DFT results

compound, symmetry, theory, remark, bulk modulus B0 [GPa]
barium magnesium germanide (BaMgGe), Pnma, MACE-MPA-0 (machine-learned potential), -, 34
mercury zinc sulfide (HgZn3S4), Amm2, WC, -, 83
Y-Cu-Zn compound YCu2Zn, Pnma, MACE-MPA-0 (machine-learned potential), -, 80
Ca-Pd-Pt-In compound Ca2PdPtIn12, I4/mmm, PET-OMat-S (machine-learned potential), -, 44
W-Rh-Pt-Ni compound WRhPt3Ni, Cmcm, PET-OMat-S (machine-learned potential), -, 244
RaCoN3, C2/m, PET-MAD-S 1.6 (machine-learned potential), -, 51
La8OPd2S3Se2, C2/m, MACE-MPA-0 (machine-learned potential), -, 67
Sc5PBi3As, Imm2, PET-OMat-S (machine-learned potential), -, 68
Co8Fe4GeSi3, P4/mmm, PET-OMat-S (machine-learned potential), doubtful: it relaxed to a cell whose proportions differ from the given one's by over 8%, 185
Fe-Ir compound Fe5Ir, P4/mmm, GGA-PBEsol, -, 206
HP3-S2Si, -, GGA-PBEsol, -, 27
cadmium mercury zinc selenide (CdHg2Zn2Se5), I-4m2, Stillinger-Weber (force field), -, 57